Calculated properties

1. Sc–Rh pair (neutral atoms, isolated), most stable electronic state found, E = 0 for the dissociated atoms: scalar-relativistic LDA (remark: not checked against measurements) interaction energy ΔE_int at 0.6 Å 921.1 eV, interaction energy ΔE_int at 0.7 Å 522.6 eV, interaction energy ΔE_int at 0.8 Å 294.7 eV, interaction energy ΔE_int at 0.9 Å 169.8 eV, interaction energy ΔE_int at 1 Å 99.23 eV, interaction energy ΔE_int at 1.1 Å 57.32 eV
2. an isolated pair of neutral Cl and Sc atoms, lowest electronic state found, relative to the separate atoms: scalar-relativistic LDA (remark: not checked against measurements) interaction energy ΔE_int at 0.45 Å 1067.2 eV, interaction energy ΔE_int at 0.5 Å 801.7 eV, interaction energy ΔE_int at 0.6 Å 482.6 eV, interaction energy ΔE_int at 0.7 Å 309.4 eV, interaction energy ΔE_int at 0.8 Å 194.3 eV, interaction energy ΔE_int at 0.9 Å 119.5 eV
3. isolated neutral Mg–Mg atom pair, most stable electronic state found, E = 0 for the dissociated atoms: scalar-relativistic LDA (remark: not checked against measurements) interaction energy ΔE_int at 2.4 Å 0.753 eV, interaction energy ΔE_int at 2.6 Å 0.275 eV, interaction energy ΔE_int at 2.8 Å 0.008 eV, interaction energy ΔE_int at 3 Å -0.130 eV, interaction energy ΔE_int at 3.25 Å -0.197 eV
4. an isolated pair of neutral Cl and Rh atoms, lowest electronic state found, relative to the separate atoms: scalar-relativistic LDA (remark: not checked against measurements) interaction energy ΔE_int at 0.6 Å 786.4 eV, interaction energy ΔE_int at 0.7 Å 474.6 eV, interaction energy ΔE_int at 0.8 Å 284.8 eV, interaction energy ΔE_int at 0.9 Å 168.3 eV, interaction energy ΔE_int at 1 Å 100.8 eV, interaction energy ΔE_int at 1.1 Å 60.69 eV
5. an isolated pair of neutral Si and I atoms, lowest electronic state found, relative to the separate atoms: scalar-relativistic r2SCAN (remark: not checked against measurements) interaction energy ΔE_int at 1.2 Å 63.19 eV, interaction energy ΔE_int at 1.3 Å 43.39 eV, interaction energy ΔE_int at 1.4 Å 29.08 eV, interaction energy ΔE_int at 1.5 Å 18.75 eV, interaction energy ΔE_int at 1.6 Å 11.40 eV, interaction energy ΔE_int at 1.8 Å 2.698 eV
6. an isolated pair of neutral Ar and Te atoms, lowest electronic state found, relative to the separate atoms: scalar-relativistic PBE0 (remark: not checked against measurements) interaction energy ΔE_int at 1.2 Å 80.06 eV, interaction energy ΔE_int at 1.3 Å 54.52 eV, interaction energy ΔE_int at 1.4 Å 36.88 eV, interaction energy ΔE_int at 1.5 Å 24.86 eV, interaction energy ΔE_int at 1.6 Å 16.76 eV, interaction energy ΔE_int at 1.8 Å 7.722 eV
7. Tc–Ag pair (neutral atoms, isolated), most stable electronic state found, E = 0 for the dissociated atoms: scalar-relativistic Hartree-Fock (remark: not checked against measurements) interaction energy ΔE_int at 0.8 Å 568.0 eV, interaction energy ΔE_int at 0.9 Å 338.9 eV, interaction energy ΔE_int at 1 Å 209.4 eV, interaction energy ΔE_int at 1.1 Å 133.7 eV, interaction energy ΔE_int at 1.2 Å 87.77 eV, interaction energy ΔE_int at 1.3 Å 59.17 eV
8. F–Sn pair (neutral atoms, isolated), most stable electronic state found, E = 0 for the dissociated atoms: scalar-relativistic Hartree-Fock (remark: not checked against measurements) interaction energy ΔE_int at 0.2 Å 8325.4 eV, interaction energy ΔE_int at 0.25 Å 5127.4 eV, interaction energy ΔE_int at 0.3 Å 3368.5 eV, interaction energy ΔE_int at 0.35 Å 2343.6 eV, interaction energy ΔE_int at 0.4 Å 1690.4 eV, interaction energy ΔE_int at 0.45 Å 1232.2 eV
9. Ar–Cr pair (neutral atoms, isolated), most stable electronic state found, E = 0 for the dissociated atoms: scalar-relativistic LDA (remark: not checked against measurements) interaction energy ΔE_int at 3 Å -0.051 eV
10. Sc–Xe pair (neutral atoms, isolated), most stable electronic state found, E = 0 for the dissociated atoms: scalar-relativistic LDA (remark: not checked against measurements) interaction energy ΔE_int at 0.25 Å 11433.8 eV, interaction energy ΔE_int at 0.3 Å 7366.6 eV, interaction energy ΔE_int at 0.35 Å 4975.9 eV, interaction energy ΔE_int at 0.4 Å 3502.4 eV, interaction energy ΔE_int at 0.45 Å 2550.9 eV, interaction energy ΔE_int at 0.5 Å 1897.0 eV
11. Rb–Ag pair (neutral atoms, isolated), most stable electronic state found, E = 0 for the dissociated atoms: scalar-relativistic r2SCAN (remark: not checked against measurements) interaction energy ΔE_int at 0.3 Å 10406.4 eV, interaction energy ΔE_int at 0.35 Å 7067.1 eV, interaction energy ΔE_int at 0.4 Å 5014.3 eV, interaction energy ΔE_int at 0.45 Å 3527.0 eV, interaction energy ΔE_int at 0.5 Å 2543.8 eV, interaction energy ΔE_int at 0.6 Å 1437.2 eV
12. Cl–Te pair (neutral atoms, isolated), most stable electronic state found, E = 0 for the dissociated atoms: scalar-relativistic LDA (remark: not checked against measurements) interaction energy ΔE_int at 0.25 Å 9200.5 eV, interaction energy ΔE_int at 0.3 Å 6134.2 eV, interaction energy ΔE_int at 0.35 Å 4152.0 eV, interaction energy ΔE_int at 0.4 Å 2912.8 eV, interaction energy ΔE_int at 0.45 Å 2115.3 eV, interaction energy ΔE_int at 0.5 Å 1584.0 eV